Simulation summary

DFT-r2SCAN run on KW3Si6N12 [P-62m] finished: relative area of the most exposed facet family in the Wulff construction = 89 %, particle flatness (Wulff model) = 15.57, elongation of the Wulff shape = 1, sphericity of the Wulff shape = 0.35
DFT-r2SCAN run on Sc4C2SI [R-3m] finished: relative area of the most exposed facet family in the Wulff construction = 72 %, elongation of the Wulff shape = 1, sphericity of the Wulff shape = 0.55, formation energy of a 5-nanometer particle = -1.154 eV per atom
DFT-r2SCAN run on KLi3Mg4V4Si16O48 [P-1] finished: relative area of the most exposed facet family in the Wulff construction = 89 %
DFT-r2SCAN run on Bi2Cu4O5 (bismuth copper oxide) [C2] (remark: with most of the surface rearranged) finished: relative area of the most exposed facet family in the Wulff construction = 24 %, particle flatness (Wulff model) = 1.07
r2SCAN+rVV10 run on CsSn9Se12S6 [P-3m1] finished: relative area of the most exposed facet family in the Wulff construction = 60 %, particle flatness (Wulff model) = 3.72, elongation of the Wulff shape = 1, formation energy of a 5-nanometer particle = -0.447 eV per atom
DFT-r2SCAN run on ZrTaC2 (zirconium tantalum carbide) [I41/amd] (remark: 100% if the elements aren't told apart) finished: relative area of the most exposed facet family in the Wulff construction = 68 %
DFT-r2SCAN run on MgZr3N4 [I4/mmm] (remark: 95% if the elements aren't told apart) finished: relative area of the most exposed facet family in the Wulff construction = 62 %